At the r2SCAN meta-GGA level, Sr2IrIn8 [P4/mmm] shows a bare plasma frequency ωpl of 4.39 eV, a square root of the mean-square Fermi velocity of 6.93 ×10⁵ m/s, a ρλ of 19.1 ×10⁻¹⁶ Ω m², a minimum plasma frequency of 3.25 eV, a maximum Drude plasma frequency of 4.86 eV and a resistivity–mean free path product along the best axis of 16.1 ×10⁻¹⁶ Ω m². At the r2SCAN meta-GGA level, Sc4Mn2Cu3C3 [C2/c, no. 15] shows a bare plasma frequency ωpl of 1.84 eV, a square root of the mean-square Fermi velocity of 2.24 ×10⁵ m/s, a ρλ of 36.7 ×10⁻¹⁶ Ω m², a minimum plasma frequency of 1.65 eV, a maximum Drude plasma frequency of 2.07 eV and a resistivity–mean free path product along the best axis of 32.7 ×10⁻¹⁶ Ω m². According to r2SCAN meta-GGA, Mg2NbPd9 [P4/mmm, no. 123] has a bare plasma frequency ωpl of 3.91 eV, a square root of the mean-square Fermi velocity of 3.88 ×10⁵ m/s, a ρλ of 14.7 ×10⁻¹⁶ Ω m², a minimum plasma frequency of 2.69 eV, a maximum Drude plasma frequency of 4.40 eV and a resistivity–mean free path product along the best axis of 12.5 ×10⁻¹⁶ Ω m². According to r2SCAN meta-GGA, CrNi14Ir [Amm2] has a bare plasma frequency ωpl of 4.12 eV, a square root of the mean-square Fermi velocity of 2.55 ×10⁵ m/s, a ρλ of 9.30 ×10⁻¹⁶ Ω m², a minimum plasma frequency of 3.56 eV, a maximum Drude plasma frequency of 4.73 eV and a resistivity–mean free path product along the best axis of 7.76 ×10⁻¹⁶ Ω m². According to r2SCAN meta-GGA, Sc5Zn2Sn [I4/mcm] has a bare plasma frequency ωpl of 1.76 eV, a square root of the mean-square Fermi velocity of 2.31 ×10⁵ m/s, a ρλ of 39.8 ×10⁻¹⁶ Ω m², a minimum plasma frequency of 1.46 eV, a maximum Drude plasma frequency of 2.24 eV and a resistivity–mean free path product along the best axis of 24.6 ×10⁻¹⁶ Ω m². According to r2SCAN meta-GGA, Sc5Cu [C2/m, no. 12] has a bare plasma frequency ωpl of 2.35 eV, a square root of the mean-square Fermi velocity of 2.21 ×10⁵ m/s, a ρλ of 21.2 ×10⁻¹⁶ Ω m², a minimum plasma frequency of 2.00 eV, a maximum Drude plasma frequency of 2.79 eV and a resistivity–mean free path product along the best axis of 15.7 ×10⁻¹⁶ Ω m². At the r2SCAN meta-GGA level, Pd3Pt4In [C2/m] shows a bare plasma frequency ωpl of 4.50 eV, a square root of the mean-square Fermi velocity of 3.38 ×10⁵ m/s, a ρλ of 9.69 ×10⁻¹⁶ Ω m², a minimum plasma frequency of 4.07 eV, a maximum Drude plasma frequency of 5.02 eV and a resistivity–mean free path product along the best axis of 8.09 ×10⁻¹⁶ Ω m². According to r2SCAN meta-GGA, ScHf2Sn2 [P4/mbm, no. 127] has a bare plasma frequency ωpl of 2.60 eV, a square root of the mean-square Fermi velocity of 2.87 ×10⁵ m/s, a ρλ of 22.3 ×10⁻¹⁶ Ω m², a minimum plasma frequency of 2.35 eV, a maximum Drude plasma frequency of 3.04 eV and a resistivity–mean free path product along the best axis of 16.2 ×10⁻¹⁶ Ω m². According to r2SCAN meta-GGA, MnAu8 [I4/mmm] has a bare plasma frequency ωpl of 6.00 eV, a square root of the mean-square Fermi velocity of 8.39 ×10⁵ m/s, a ρλ of 12.2 ×10⁻¹⁶ Ω m², a minimum plasma frequency of 5.89 eV, a maximum Drude plasma frequency of 6.21 eV and a resistivity–mean free path product along the best axis of 11.8 ×10⁻¹⁶ Ω m². At the r2SCAN meta-GGA level, Sr2Rh3Ga5 [Ibam] shows a bare plasma frequency ωpl of 2.88 eV, a square root of the mean-square Fermi velocity of 3.48 ×10⁵ m/s, a ρλ of 22.1 ×10⁻¹⁶ Ω m², a minimum plasma frequency of 2.70 eV, a maximum Drude plasma frequency of 3.01 eV and a resistivity–mean free path product along the best axis of 20.1 ×10⁻¹⁶ Ω m². At the r2SCAN+rVV10 level, In2Se [I41/amd, no. 141] shows a bare plasma frequency ωpl of 2.98 eV, a square root of the mean-square Fermi velocity of 5.85 ×10⁵ m/s, a ρλ of 39.8 ×10⁻¹⁶ Ω m², a minimum plasma frequency of 2.84 eV, a maximum Drude plasma frequency of 3.24 eV and a resistivity–mean free path product along the best axis of 37.5 ×10⁻¹⁶ Ω m². At the r2SCAN meta-GGA level, ZnGa12Al7 [R-3, no. 148] shows a bare plasma frequency ωpl of 6.63 eV, a square root of the mean-square Fermi velocity of 8.99 ×10⁵ m/s, a ρλ of 10.7 ×10⁻¹⁶ Ω m², a minimum plasma frequency of 6.28 eV, a maximum Drude plasma frequency of 6.80 eV and a resistivity–mean free path product along the best axis of 10.2 ×10⁻¹⁶ Ω m². At the r2SCAN meta-GGA level, Sr2AuZn4Ge3 [P-4m2] shows a bare plasma frequency ωpl of 4.38 eV, a square root of the mean-square Fermi velocity of 7.30 ×10⁵ m/s, a ρλ of 19.9 ×10⁻¹⁶ Ω m², a minimum plasma frequency of 2.77 eV, a maximum Drude plasma frequency of 5.00 eV and a resistivity–mean free path product along the best axis of 15.4 ×10⁻¹⁶ Ω m². According to r2SCAN meta-GGA, W2Rh9Cu [P4/mmm, no. 123] has a bare plasma frequency ωpl of 5.01 eV, a square root of the mean-square Fermi velocity of 4.65 ×10⁵ m/s, a ρλ of 9.52 ×10⁻¹⁶ Ω m², a minimum plasma frequency of 3.84 eV, a maximum Drude plasma frequency of 5.51 eV and a resistivity–mean free path product along the best axis of 7.91 ×10⁻¹⁶ Ω m². According to r2SCAN meta-GGA, Ti2Mo4Si5 [Ibam] has a bare plasma frequency ωpl of 2.52 eV, a square root of the mean-square Fermi velocity of 2.60 ×10⁵ m/s, a ρλ of 22.0 ×10⁻¹⁶ Ω m², a minimum plasma frequency of 1.68 eV, a maximum Drude plasma frequency of 3.50 eV and a resistivity–mean free path product along the best axis of 12.7 ×10⁻¹⁶ Ω m². According to r2SCAN meta-GGA, Zr5InSn3 [P63/mcm, no. 193] has a bare plasma frequency ωpl of 2.57 eV, a square root of the mean-square Fermi velocity of 3.03 ×10⁵ m/s, a ρλ of 24.7 ×10⁻¹⁶ Ω m², a minimum plasma frequency of 1.92 eV, a maximum Drude plasma frequency of 3.52 eV and a resistivity–mean free path product along the best axis of 15.0 ×10⁻¹⁶ Ω m². According to r2SCAN meta-GGA, Cu6SnGe [P-6m2, no. 187] has a bare plasma frequency ωpl of 6.88 eV, a square root of the mean-square Fermi velocity of 9.70 ×10⁵ m/s, a ρλ of 10.3 ×10⁻¹⁶ Ω m², a minimum plasma frequency of 6.69 eV, a maximum Drude plasma frequency of 7.26 eV and a resistivity–mean free path product along the best axis of 9.34 ×10⁻¹⁶ Ω m². At the r2SCAN meta-GGA level, NbNiRhIn [F-43m, no. 216] shows a bare plasma frequency ωpl of 2.47 eV, a square root of the mean-square Fermi velocity of 2.18 ×10⁵ m/s, a ρλ of 18.6 ×10⁻¹⁶ Ω m² and a spin polarization of the current of -69 %. According to r2SCAN meta-GGA, Ti6CuSn2 [P-62m, no. 189] has a bare plasma frequency ωpl of 1.97 eV, a square root of the mean-square Fermi velocity of 2.09 ×10⁵ m/s, a ρλ of 29.4 ×10⁻¹⁶ Ω m², a minimum plasma frequency of 1.18 eV, a maximum Drude plasma frequency of 2.98 eV and a resistivity–mean free path product along the best axis of 14.0 ×10⁻¹⁶ Ω m². According to r2SCAN meta-GGA, Ca2HfPt4Ga3 [P-4m2, no. 115] has a bare plasma frequency ωpl of 2.88 eV, a square root of the mean-square Fermi velocity of 3.39 ×10⁵ m/s, a ρλ of 22.1 ×10⁻¹⁶ Ω m², a minimum plasma frequency of 1.97 eV, a maximum Drude plasma frequency of 3.24 eV and a resistivity–mean free path product along the best axis of 17.0 ×10⁻¹⁶ Ω m². At the r2SCAN meta-GGA level, Mg3Ag2In3 [R32] shows a bare plasma frequency ωpl of 5.10 eV, a square root of the mean-square Fermi velocity of 7.09 ×10⁵ m/s, a ρλ of 15.0 ×10⁻¹⁶ Ω m², a minimum plasma frequency of 4.73 eV, a maximum Drude plasma frequency of 5.77 eV and a resistivity–mean free path product along the best axis of 11.7 ×10⁻¹⁶ Ω m². At the r2SCAN meta-GGA level, Sr2CoAsN [P4/mmm] shows a bare plasma frequency ωpl of 2.89 eV, a square root of the mean-square Fermi velocity of 3.19 ×10⁵ m/s, a ρλ of 25.1 ×10⁻¹⁶ Ω m², a minimum plasma frequency of 1.87 eV, a maximum Drude plasma frequency of 4.25 eV and a resistivity–mean free path product along the best axis of 20.6 ×10⁻¹⁶ Ω m². According to r2SCAN meta-GGA, NbRuPd2 [Pmma, no. 51] has a bare plasma frequency ωpl of 4.28 eV, a square root of the mean-square Fermi velocity of 4.13 ×10⁵ m/s, a ρλ of 12.6 ×10⁻¹⁶ Ω m², a minimum plasma frequency of 3.24 eV, a maximum Drude plasma frequency of 4.80 eV and a resistivity–mean free path product along the best axis of 9.58 ×10⁻¹⁶ Ω m². According to r2SCAN meta-GGA, Mg3Pd12Cu [P4/mmm, no. 123] has a bare plasma frequency ωpl of 5.11 eV, a square root of the mean-square Fermi velocity of 3.89 ×10⁵ m/s, a ρλ of 9.31 ×10⁻¹⁶ Ω m², a minimum plasma frequency of 4.89 eV, a maximum Drude plasma frequency of 5.21 eV and a resistivity–mean free path product along the best axis of 8.90 ×10⁻¹⁶ Ω m². At the r2SCAN meta-GGA level, Pt3Sn4 [R-3m] shows a bare plasma frequency ωpl of 6.09 eV, a square root of the mean-square Fermi velocity of 9.93 ×10⁵ m/s, a ρλ of 13.5 ×10⁻¹⁶ Ω m², a minimum plasma frequency of 4.60 eV, a maximum Drude plasma frequency of 6.72 eV and a resistivity–mean free path product along the best axis of 11.2 ×10⁻¹⁶ Ω m². According to r2SCAN meta-GGA, Y3Ir3Si2 [Pnma, no. 62] has a bare plasma frequency ωpl of 1.71 eV, a square root of the mean-square Fermi velocity of 2.18 ×10⁵ m/s, a ρλ of 39.4 ×10⁻¹⁶ Ω m², a minimum plasma frequency of 1.32 eV, a maximum Drude plasma frequency of 2.11 eV and a resistivity–mean free path product along the best axis of 28.3 ×10⁻¹⁶ Ω m². At the r2SCAN meta-GGA level, YAu4In3 [R-3m, no. 166] shows a bare plasma frequency ωpl of 5.65 eV, a square root of the mean-square Fermi velocity of 8.08 ×10⁵ m/s, a ρλ of 13.4 ×10⁻¹⁶ Ω m², a minimum plasma frequency of 5.01 eV, a maximum Drude plasma frequency of 5.94 eV and a resistivity–mean free path product along the best axis of 12.5 ×10⁻¹⁶ Ω m². According to r2SCAN meta-GGA, HfIr4Zn2Ga [P4/mmm, no. 123] has a bare plasma frequency ωpl of 5.01 eV, a square root of the mean-square Fermi velocity of 9.27 ×10⁵ m/s, a ρλ of 18.5 ×10⁻¹⁶ Ω m², a minimum plasma frequency of 4.81 eV, a maximum Drude plasma frequency of 5.37 eV and a resistivity–mean free path product along the best axis of 16.5 ×10⁻¹⁶ Ω m². At the r2SCAN meta-GGA level, La3CoAg2 [Cmmm, no. 65] shows a bare plasma frequency ωpl of 2.92 eV, a square root of the mean-square Fermi velocity of 3.41 ×10⁵ m/s, a ρλ of 21.0 ×10⁻¹⁶ Ω m², a minimum plasma frequency of 2.86 eV, a maximum Drude plasma frequency of 3.03 eV and a resistivity–mean free path product along the best axis of 19.5 ×10⁻¹⁶ Ω m². At the r2SCAN meta-GGA level, Ca8Ni2Zn [Cm, no. 8] shows a bare plasma frequency ωpl of 2.18 eV, a square root of the mean-square Fermi velocity of 2.77 ×10⁵ m/s, a ρλ of 31.3 ×10⁻¹⁶ Ω m², a minimum plasma frequency of 2.05 eV, a maximum Drude plasma frequency of 2.33 eV and a resistivity–mean free path product along the best axis of 27.7 ×10⁻¹⁶ Ω m². At the r2SCAN meta-GGA level, NiCu2Zn [C2/m, no. 12] shows a bare plasma frequency ωpl of 6.79 eV, a square root of the mean-square Fermi velocity of 7.73 ×10⁵ m/s, a ρλ of 8.46 ×10⁻¹⁶ Ω m², a minimum plasma frequency of 5.95 eV, a maximum Drude plasma frequency of 7.46 eV and a resistivity–mean free path product along the best axis of 7.51 ×10⁻¹⁶ Ω m². At the r2SCAN+rVV10 level, LaEuTe2 [R-3m] shows a bare plasma frequency ωpl of 3.44 eV, a square root of the mean-square Fermi velocity of 5.64 ×10⁵ m/s, a ρλ of 24.2 ×10⁻¹⁶ Ω m², a minimum plasma frequency of 3.15 eV, a maximum Drude plasma frequency of 3.58 eV and a resistivity–mean free path product along the best axis of 22.8 ×10⁻¹⁶ Ω m².